We ran HSE06@PBE on a sheet of Mo2SSe3 (+0.75% biaxial strain in its plane) (remark: doubtful) and found that its electron affinity χ is 3.3 eV.